[r²SCAN+rVV10 with HSE06 band edges] MgZnSe2 in P-4m2, interstitial P, an ordered alloy (remark: a lower state may be missing): ZPL position for electron capture by a center of charge +1 = 1.54 eV, Franck–Condon shift for electron capture at charge +1 = 1.43 eV
[DD-RSH-CAM] ferroelectric lithium metaniobate, copper at the niobium position (CuNb) (remark: less sure for a partly filled d or f shell; a charge may not be stable; this method missed its lab check): transition level (3−/4−) above Ev = 5.98 eV, transition level (3−/4−) below Ec = 0.21 eV
[rev-vdW-DF2] Si(100)-(2×1), with one H on each dimer atom, band of the wag of H bonded to Ru and Si (one mode per cell) at the reacting site after the step Si-H* + Ru(EtCp)(dmpd) → Si-Ru(EtCp)* + Hdmpd (dmpd = 2,4-dimethylpentadienyl), 1.2 nm² cell (remark: the product may have lower forms): band position (harmonic approximation) = 517 cm⁻¹
[r²SCAN on r²SCAN+rVV10 geometries] adsorbate-free W(110), surface W atom (bonded to 10 W, and to N of the adsorbate; 0.1 Å above the adsorbate-free surface's top heavy atom; one of 4 alike) beside the adsorbed product of the step N2H4 → NH2* + NH2* (N2H4 dissociates at its N-N bond), coverage 0.88 per nm² (remark: the product may have lower forms): ground-state QTAIM charge of W = 0.28 e, Bader charge of W with the core hole (hole charge included) = -0.29 e, spread of initial-state W 4f7/2 binding-energy shifts over like sites (maximum minus minimum) = 0.09 eV